DFT results

rev-vdW-DF2//PBE0-D3(BJ) run on gas-phase reaction SiCl3CH2CHCH2 → SiCl3CHCHCH2 + H (remark: not checked against measurements) finished: reaction enthalpy at 298 K = 349.7 kJ/mol
r²SCAN+rVV10//PBE0-D3(BJ) run on gas-phase reaction CH3NHCH2CH2N(CH3)CH3 → CH3N(CH2)CH3 + CH3NHCH2 (remark: not checked against measurements) finished: reaction enthalpy at 298 K = 266.5 kJ/mol
r²SCAN-D4//ωB97X-D3(BJ) run on the gas-phase ligand exchange MoO2F2 + Al(CH3)2Cl → MoO2ClF + Al(CH3)2F (remark: not checked against measurements) finished: reaction enthalpy at 298 K = -21.1 kJ/mol
ωB97M-V//PBE0-D3(BJ) run on gas-phase reaction CH3CH(CH3)CH3 → CH3C(CH2)CH3 + H2 (remark: not checked against measurements) finished: reaction enthalpy at 298 K = 121.8 kJ/mol
r²SCAN+rVV10//PBE0-D3(BJ) run on gas-phase reaction AlH(CH3)Br → AlHBr + CH3 (remark: not checked against measurements) finished: reaction enthalpy at 298 K = 317.6 kJ/mol
r²SCAN+rVV10//PBE0-D3(BJ) run on gas-phase reaction Ir(MeCp)(chd) → Ir(chd) + MeCp, chd: 1,3-cyclohexadiene (remark: not checked against measurements) finished: reaction enthalpy at 298 K = 492.0 kJ/mol
ωB97M-V//ωB97X-D3(BJ) run on exchange reaction MoCl₄(g) + AlI₃(g) → MoCl₃I(g) + AlClI₂(g) (remark: not checked against measurements) finished: reaction enthalpy at 298 K = -16.1 kJ/mol, Gibbs energy of reaction at 100 °C and 1 bar = -23.4 kJ/mol, Gibbs energy of reaction at 200 °C and 1 bar = -25.3 kJ/mol, Gibbs energy of reaction at 300 °C and 1 bar = -27.3 kJ/mol, Gibbs energy of reaction at 400 °C and 1 bar = -29.3 kJ/mol
r²SCAN-D4//PBE0-D3(BJ) run on gas-phase reaction Cd(NEtMe)2 → CdH(NEtMe) + MeN=CHMe (remark: not checked against measurements) finished: reaction enthalpy at 298 K = 49.0 kJ/mol